DFT results

Al₈AgCa₃ [R3m]; r2SCAN; N(EF) 0.47 per eV per atom
Mg₄Ba₂GeSi₃ [P4̄m2]; r2SCAN; N(EF) 0.24 per eV per atom
Sc₂N [P6₃mc]; r2SCAN; N(EF) 0.36 per eV per atom
La₄Ca₂As₃N₂ [I4/mmm]; r²SCAN+rVV10; N(EF) 0.25 per eV per atom